DFT results

Q: What does r²SCAN give for Cl at the Ir(111)/TaN(0001) coincidence interface with Ta-terminated WC-type TaN (one solute atom per 1.02 nm², matched at 16:13 surface cells, rotated by 13.9°, TaN strained by 2.7% and 2.7%) (remark: this method missed its lab check; an idealized interface, with no sites tried inside the TaN; the host has moments that may be an artifact; the conductor would break within itself first)?
A: The Rice-Wang embrittlement energy per solute atom, signed negative for embrittlers and positive for cohesion enhancers, solute ending up on the Ir fracture surface is -4.99 eV and the change in work of separation per unit area (solute on the Ir fracture surface) is -0.78 J m-2.

Task: estimate the transition-state theory on rev-vdW-DF2//r²SCAN+rVV10 result for the reaction Ge2H6(g) → GeH3* + GeH3* (dissociative adsorption; the two halves go to facing atoms of two dimer rows) at whichever two nearby dimer atoms give the lowest path (bare Si and bare Si) on clean Ge(001)-(2×1) capped with a single atomic layer of Si (2.56 nm² cell) (remark: r2SCAN+rVV10 missed its lab check on barriers; a state with two lone dangling bonds may have a lower, spin-polarized form).
Answer: log10 of the rate in s⁻¹ per unoccupied site for gas-phase reactant at 1 Torr crossing the barrier at 300 °C 1.3, log10 of the rate in s⁻¹ per unoccupied site for gas-phase reactant at 1 Torr crossing the barrier at 400 °C 1.4, log10 of the rate in s⁻¹ per unoccupied site for gas-phase reactant at 1 Torr crossing the barrier at 500 °C 1.5, log10 of the rate constant in s⁻¹ from the adsorbed state at 300 °C 7.5, log10 of the rate constant in s⁻¹ from the adsorbed state at 400 °C 8.3 and log10 of the rate constant in s⁻¹ from the adsorbed state at 500 °C 8.8

Q: What does scalar-relativistic PBE0 give for an isolated pair of neutral P and Sc atoms (lowest electronic state found, relative to the separate atoms) (remark: not checked against measurements)?
A: The two-body interaction energy at 1 Å separation is 74.84 eV, the two-body interaction energy at 1.1 Å separation is 46.87 eV, the two-body interaction energy at 1.2 Å separation is 29.77 eV, the two-body interaction energy at 1.3 Å separation is 19.01 eV, the two-body interaction energy at 1.4 Å separation is 11.79 eV and the two-body interaction energy at 1.5 Å separation is 6.911 eV.

Task: estimate the GGA-PBEsol result for antipolar orthorhombic (Pbca) HfO2 with Ce on 12.5% of the cation sites, with the dopants clustered on neighbouring sites (stress-free, Hf28Ce4O64 cell) (remark: not checked against measurements).
Answer: calculated Eg (counting any defect levels) 2.14 eV

Task: estimate the r²SCAN on r²SCAN+rVV10 geometries result for intact adsorbed BCl3 on clean (111) surface of aluminum (coverage 0.91 per nm²).
Answer: Φ_(surface+adsorbate) 4.63 eV

Task: estimate the r²SCAN+rVV10 result for Au_ad on free-standing monolayer PdS2 (pentagonal) (remark: not checked against measurements).
Answer: binding energy of the free neutral atom to the sheet (positive if bound) 1.50 eV

Q: What does PBE0-D3(BJ)/SMD//B3LYP-D4 give for the aqueous cleavage of the Ge-O bond of Ge(OH)3-OSiH3 (a cluster model of SiGe's oxide) by HO2⁻ (keeping its O-O bond) (3 further explicit waters, etchant at 1 mol/L, associative path) (remark: this method missed its lab check)?
A: The Gibbs free energy barrier at 25 °C (largest rise from the reactants or any preceding minimum) is 39.8 kJ/mol and the log10 of the pseudo-first-order Eyring rate constant per bond in s⁻¹ at 25 °C and 1 mol/L etchant is 5.8.

Q: What does LDA give for lanthanum-doped zinc blende Al0.75Sc0.25N, 4.17 at.% on the cation sublattice (stress-free, one quasi-random Al34Sc12La2N48 cell) (remark: not checked against measurements)?
A: The energy referenced to the wurtzite polymorph is 108.3 meV per formula unit.

Task: estimate the PBEsol (partly with r²SCAN force constants) + T-matrix and Boltzmann transport result for Ge substituting for Al (GeAl) in α-aluminum oxide (R-3c, no. 167) (charge -3, Ge relaxed off the site, no free-carrier scattering, 1e20 defects/cm³) (remark: the same calculation in r2SCAN missed its lab check on dopants that give free carriers; the defect's scattering is probably a little low).
Answer: average defect scattering rate of 2 THz phonons from the force-constant difference alone 5.9 ns⁻¹, average defect scattering rate of 3 THz phonons from the force-constant difference alone 140 ns⁻¹, average defect scattering rate of 4 THz phonons from the force-constant difference alone 170 ns⁻¹, average defect scattering rate of 6 THz phonons from the force-constant difference alone 330 ns⁻¹, average defect scattering rate of 8 THz phonons from the force-constant difference alone 260 ns⁻¹ and average defect scattering rate of 12 THz phonons from the force-constant difference alone 300 ns⁻¹

Task: estimate the scalar-relativistic Hartree-Fock result for a free pair of neutral sodium and palladium atoms (lowest electronic state found, spin-unrestricted) (remark: unlike r2SCAN's).
Answer: excess of α over β electrons at an interatomic distance of 0.4 Å 3

Task: estimate the RPBE result for the fcc Rh(111) / ~10 Å melt-quenched TaN / fcc Rh(111) junction (the lowest in energy of 3 small samples, listed from the bottom up, close-packed rows parallel, the two leads twinned) (remark: the same calculation in r2SCAN missed its lab check; a learned potential made the glass; the film is partly ordered).
Answer: minimum rigid work of separation over all cuts 2.78 J m-2, work of separation with relaxation, at the weakest rigid cut 2.67 J m-2, rigid work of separation between the lower Rh and the TaN 4.80 J m-2 and W_sep (rigid), TaN to upper Rh 5.48 J m-2

Task: estimate the rev-vdW-DF2 result for stepped Ru(10-15) with one Ru atom at a depth of 2.3 Å replaced by Sb (remark: this method missed its lab check on pure metals).
Answer: reaction energy of Sb-for-Ru substitution by SbH3 gas, with 3/2 H2(g) and solid Ru as by-products -0.72 eV and solute segregation energy (zero at the corresponding site 3.9 Å deep, negative where this site is more stable) -0.16 eV

Task: estimate the HSE06 result for Gd substituting for C (GdC) in 3C-silicon carbide (F-43m, no. 216) (remark: a less sure level; a charge may not be stable; not checked against measurements; 4f levels left out).
Answer: (4+/3+) charge transition level above the VBM 0.23 eV and (4+/3+) charge transition level below the CBM 2.00 eV

Q: What does LDA give for a superlattice built from repeated rutile TiO2/ZrO2 (100) bilayers (1 and 3 cation planes in turn, stress-free, space group P2, the ideal rutile cell's axes) (remark: not checked against measurements; the cell is polar, so this may be a frozen ferroelectric's response; undoped rutile TiO2 comes out much too soft)?
A: The point-charge polarization with formal ionic charges is 13.1 μC/cm2.

Q: What does LAK on r²SCAN geometries give for an O atom (bonded to 2 Ga and 2 Zn; 3.18 Å from the defect) at interstitial H (charge -1; as H on metal; nearest metals Ga at 1.7 Å, Ga at 2.0 Å, Ga at 2.5 Å, Zn at 2.9 Å and Ga at 3.1 Å) in amorphous gallium-zinc oxide (5:1 Ga:Zn) (remark: such values missed their lab check; a learned potential made the glass; usually not the lowest form at this charge)?
A: The ¹⁷O quadrupole coupling constant (C_Q) is -4.30 MHz.

Task: estimate the r²SCAN+rVV10 result for the polar Pca2₁ phase of ZrO2 with 6.25 cat.% Nd and compensating vacancies on 1.56% of O sites ((111) film at 0% biaxial strain, one quasi-random Zr30Nd2O63 cell).
Answer: density 6.070 g cm⁻³ and effective polar-mode frequency 293 cm⁻¹

Task: estimate the r²SCAN+rVV10 result for wurtzite-type AlN with yttrium substituted on 8.33% of the cation sites ((0001) film at +3% biaxial strain, one quasi-random Al44Y4N48 cell, single domain) (remark: this method missed its lab check).
Answer: d33,f along the film normal 8.99 pm/V

Q: What does HSE06 on r²SCAN geometries give for an O atom (bonded to 3 In and 1 Zn; 2.92 Å from the defect) at interstitial H (charge -1; as H on metal; nearest metals Ga at 1.6 Å, Zn at 1.8 Å, Ga at 3.0 Å, Zn at 3.2 Å and Ga at 3.3 Å) in amorphous InGaZnO4 of low density (5.24 g/cm³) (remark: such values missed their lab check; a learned potential made the glass; usually not the lowest form at this charge)?
A: The ¹⁷O quadrupole coupling constant (C_Q) is 1.71 MHz.

Task: estimate the CCSD(T)//ωB97X-D3(BJ) result for the gas-phase dissociative ionization e⁻ + SnMe(NMe2) → SnMe⁺ + NMe2 + 2 e⁻ (remark: not checked against measurements).
Answer: thermochemical reaction threshold ΔE(0 K) 9.60 eV

Q: What does one-shot HSE06 on r²SCAN+rVV10 orbitals and geometries give for a freestanding HfO2 membrane with (011) faces and 8 cation layers, derived from the centrosymmetric Pbcn polymorph (indexed on a 4.9 × 5.7 × 5.2 Å cell, bare) (remark: not checked against measurements; the k-mesh can miss a band edge)?
A: The Eea relative to the bulk conduction-band edge (mean of both sides) is 2.17 eV.

Q: What does ωB97M-V//ωB97X-D3(BJ) give for gaseous CHF2CH2CF2 (remark: not checked against measurements)?
A: The IE_ad is 7.88 eV.

Q: What does PBE0-D3(BJ)//ωB97X-D3(BJ) give for the gas-phase ion-pair formation e⁻ + GeCl3(NEtMe) → GeCl3⁻ + NEtMe⁺ (rearranged) + e⁻ (remark: not checked against measurements)?
A: The thermochemical reaction threshold ΔE(0 K) is 4.43 eV.

Task: estimate the ωB97M-V//ωB97X-D3(BJ) result for gaseous Al(OAc) (name: (acetato)aluminium).
Answer: positive-ion energy change on relaxing from the neutral's geometry -0.33 eV

Task: estimate the PBEsol + a wind-force scattering model result for a single W self-diffusion hop by the vacancy mechanism in tungsten (W) (Im-3m, no. 229) (2.74 Å jump with fractional vector 0.5, 0.5, 0.5) (remark: the same calculation in r2SCAN missed its lab check; the calculated sign isn't robust; its sign is often wrong in transition metals).
Answer: electron-wind coefficient K = Z*_wind ρ for current along the jump (negative for a push along the electron flow) 62 μΩ cm